Calculated properties

Formula; Case; Method; Remark; Mean Born effective charge of Ba along a [e]; Mean Born effective charge of Ba along b [e]; Mean Born effective charge of Ba along c [e]; Mean Born effective charge of Zr along a [e]; Mean Born effective charge of Zr along b [e]; Mean Born effective charge of Zr along c [e]
BaZrO3 in its perovskite form; epitaxial (110) film, 0% in-plane biaxial strain, C2/c symmetry, axes apc ≤ bpc; PBEsol on r²SCAN+rVV10 geometries; "not checked against measurements; its symmetry isn't settled"; 2.74; 2.76; 2.74; 6.11; 6.11; 6.10